Bi2Sb2Se3Te3 (R3m, rhombohedral)
functional: DFT (LDA)
computed smallest direct gap: 0.183 eV

CdHgTe2 (Pmn21, orthorhombic)
functional: Stillinger-Weber (force field)
volume: 33.8 Å³/atom

TiNI, atomically thin sheet, +4% uniaxial strain along a shortest lattice vector, other dimensions held
functional: DFT-PBEsol
energy relative to the unstrained cell: 15.18 meV/atom
uniaxial stress, positive in tension: 5.343 N/m

Li3Bi (P63/mmc), -2.4% uniaxial strain along [0001]
functional: PBE0
computed band gap: 1.54 eV
experiment: unstrained Li3Bi (Fm-3m): band gap = 0.7 eV (thermal gap)

GaAlSe3 (C2/m, monoclinic)
functional: vdW-DF-C09
remark: doubtful: it includes the strain energy of another functional's geometry
formation energy: -0.70 eV/atom

TiWAl (Fmm2, orthorhombic)
functional: DFT-PBEsol
volume: 15.6 Å³/atom

CoZn4O5 (P3m1)
functional: DFT-r2SCAN
magnetic moment: 0.30 μB/atom

GaAlCO (P3m1), +2.4% uniaxial strain along [0001]
functional: PBE+D3(BJ)
volume: 12.2 Å³/atom

GaN (P63/mmc, hexagonal)
functional: DFT-PBEsol
energy relative to the wurtzite structure: 481.7 meV/atom

TlSrHg2 (Fm-3m, cubic)
functional: DFT-PBEsol
remark: without LO-TO splitting
highest zone-center phonon: 114 cm-1

HfZrV2S8 (P2/m, monoclinic), spins alternating (001) planes
functional: r2SCAN+rVV10
density of states within about 0.4 eV of the Fermi level: 0.393 states/eV per atom
largest spin moment on one atom: 1.220 μB

P2Te3 (Pnma), -1% biaxial strain in the (100) plane
functional: PBE+D3(BJ)
volume: 25.2 Å³/atom